Simulation summary

AmBi2O4Br in P4/mmm was studied in r2SCAN, where its density of electronic states at ε_F equals 0.090 per eV per atom. AgGa5Al2 intermetallic in P1 was studied in r2SCAN, where its density of electronic states at ε_F equals 0.33 per eV per atom. Within r2SCAN, BaAuIn5 intermetallic in P4/mmm is found to have a density of electronic states at ε_F of 0.42 per eV per atom. Within r2SCAN, Mg3Zn8In intermetallic in P3m1 is found to have a density of electronic states at ε_F of 0.26 per eV per atom. Cr3Ge in Pm-3n was studied in r2SCAN, where its density of electronic states at ε_F equals 0.61 per eV per atom. ZrNi2Ir intermetallic in P4/mmm was studied in r2SCAN, where its density of electronic states at ε_F equals 0.68 per eV per atom. Within r²SCAN+rVV10, the calcium bismuth arsenide Ca8Bi5As in I-4 is found to have a density of electronic states at ε_F of 0.62 per eV per atom. Within r2SCAN, Zn5Ga6 intermetallic in C2/m is found to have a density of electronic states at ε_F of 0.24 per eV per atom.